{"compound": "4H-SiC", "space_group": "P63mc, hexagonal", "system": "C self-interstitial next to the O interstitial, 4H polytype, charge -2, C1 symmetry, atom: the defect's O, with 1 C and 3 Si as neighbours", "method": "r2SCAN", "on-site force constant along the stiffest axis (all other atoms fixed) [eV/Å²]": 35.8, "second-largest eigenvalue of the single-atom Hessian (all other atoms frozen) [eV/Å²]": 22.2, "self-force constant along the softest principal axis with the rest of the lattice frozen [eV/Å²]": 18.8}